{"compound": "Pt2Al3(10-10)", "space_group": "#164", "system": "slab thickness = 3.6 Å", "method": "GGA-PBEsol", "nearest-neighbor distance averaged over all atoms [Å]": 2.460, "slab thickness between the outermost nuclei [Å]": 2.310, "minimum interatomic distance [Å]": 2.440}
{"compound": "Pt2PBr", "space_group": "#160", "system": "2D sheet, 3-layer stack", "method": "PBE+D3(BJ)", "nearest-neighbor distance averaged over all atoms [Å]": 2.457, "thickness t measured between outermost atomic centres [Å]": 16.49, "average layer-to-layer distance [Å]": 6.439}
{"compound": "HfZr2NbN4(11-20)", "space_group": "#187", "system": "slab thickness = 4.6 Å", "method": "GGA-PBEsol", "nearest-neighbor distance averaged over all atoms [Å]": 2.065, "slab thickness between the outermost nuclei [Å]": 3.005, "minimum interatomic distance [Å]": 1.997}
{"compound": "ordered Cd0.5Zn0.5S(11-20)", "space_group": "#156", "system": "slab thickness = 5.9 Å", "method": "GGA-PBEsol", "nearest-neighbor distance averaged over all atoms [Å]": 2.347, "slab thickness between the outermost nuclei [Å]": 4.480, "minimum interatomic distance [Å]": 2.238}
{"compound": "VS2", "space_group": "#164", "system": "2D sheet, 1 monolayer", "method": "PBE+D3(BJ)", "nearest-neighbor distance averaged over all atoms [Å]": 2.338, "thickness t measured between outermost atomic centres [Å]": 2.956, "a [Å]": 3.137}
{"compound": "Li2CuGe(110)", "space_group": "#216", "system": "slab thickness = 8.5 Å", "method": "GGA-PBE", "nearest-neighbor distance averaged over all atoms [Å]": 2.482, "slab thickness between the outermost nuclei [Å]": 6.984, "minimum interatomic distance [Å]": 2.414}
{"compound": "ordered In0.2Ga0.8Sb(11-20)", "space_group": "#160", "system": "slab thickness = 6.6 Å", "method": "GGA-PBEsol", "nearest-neighbor distance averaged over all atoms [Å]": 2.665, "slab thickness between the outermost nuclei [Å]": 5.235, "minimum interatomic distance [Å]": 2.630}
{"compound": "CuPt-ordered In0.5Ga0.5P(11-20)", "space_group": "#160", "system": "slab thickness = 6.1 Å", "method": "GGA-PBE", "nearest-neighbor distance averaged over all atoms [Å]": 2.412, "slab thickness between the outermost nuclei [Å]": 4.660, "minimum interatomic distance [Å]": 2.344}